Formula & Symmetry & Method & Remark & Energy of formation [eV/atom] \\
\hline
Ba5SrO6 & C2/m & SevenNet-0 (machine-learned potential) & - & -2.58 \\
Ti$_{2}$Zr$_{2}$C$_{3}$N & R-3m & OFR2 & doubtful: it includes the strain energy of another functional's geometry & -1.23 \\
PtNbSi & Pnma & OFR2 & doubtful: it includes the strain energy of another functional's geometry & -0.81 \\
MgBaH$_{4}$ & Cmcm & hybrid DFT (HSE06) & - & -0.46 \\
Cs$_{2}$HOCl & P2$_{1}$/m & DFT (r2SCAN) & - & -1.74 \\
Al$_{4}$Ni$_{16}$Nb$_{3}$Ta & P-43m & DFT (r2SCAN) & - & -0.31 \\
Zn2GeO4 & R-3 & r2SCAN+D3(BJ)-ATM & doubtful: it includes the strain energy of another functional's geometry & -1.75 \\
Zn$_{2}$CdSeTe$_{2}$ & I-4m2 & DFT (PBEsol) & - & -0.45 \\
MgCa$_{4}$ & I4/m & TM & doubtful: it includes the strain energy of another functional's geometry & -0.01 \\
Co$_{4}$ZrHf$_{5}$Sc$_{4}$ & P1 & DFT (r2SCAN) & - & -0.17 \\
AuCuNiPt$_{3}$Co$_{2}$ & P-1 & DFT (PBEsol) & - & -0.01 \\
AlGa$_{2}$Te$_{4}$ & I-42m & DFT (PBEsol) & - & -0.25 \\